When the (001) face of monoclinic MnAsSe (P2_1/c, no. 14) (5.3 Å thick) is calculated with PBEsol, the γ_surf is 0.66 J/m2.
When the (110) face of half-Heusler NaCdAs (4.6 Å thick) is calculated with PBEsol, the γ_surf is 0.33 J/m2.
We ran SevenNet-0 (machine-learned potential) on the (11-20) face of rhombohedral Cd5STe4 (R3m, no. 160) (9.0 Å thick) and found that its γ_surf is 0.14 J/m2.
When the (001) face of monoclinic Ti8ZnSb2 (C2/m, no. 12) (12.7 Å thick) is calculated with LDA (remark: doubtful: it includes the strain energy of another functional's geometry), the γ_surf is 1.69 J/m2.
We ran PBEsol on the (010) surface of Ti3Ir (Immm) (4.4 Å film) and found that its γ_surf is 2.17 J/m2.
When the (100) face of tetragonal ZrGa2Al (I-4m2, no. 119) (5.8 Å thick) is calculated with HISS (remark: doubtful: it includes the strain energy of another functional's geometry), the γ_surf is 1.81 J/m2.
We ran r2SCAN on the (11-20) surface of HgZn2S2Se (P3m1) (7.9 Å film) and found that its γ_surf is 0.33 J/m2.
When the (0001) surface of Hf2Se (P63/mmc) (12.2 Å film) is calculated with HSE06 (remark: doubtful: it includes the strain energy of another functional's geometry), the γ_surf is 2.69 J/m2.
When the (010) face of monoclinic Ni7In3 (C2/m, no. 12) (3.8 Å thick) is calculated with r2SCAN, the γ_surf is 1.58 J/m2.
When the (010) surface of Y2Se3 (C2/c) (6.0 Å film) is calculated with WC (remark: doubtful: it includes the strain energy of another functional's geometry), the γ_surf is 0.52 J/m2.
We ran r²SCAN+SOC on the (110) surface of half-Heusler HfPtPb (F-43m) (9.1 Å film) (remark: doubtful: it includes the strain energy of another functional's geometry) and found that its γ_surf is 1.61 J/m2.
When the (11-20) face of trigonal RaCd2P2 (P-3m1, no. 164) (6.6 Å thick) is calculated with BEEF-vdW (remark: doubtful: it includes the strain energy of another functional's geometry), the γ_surf is 0.59 J/m2.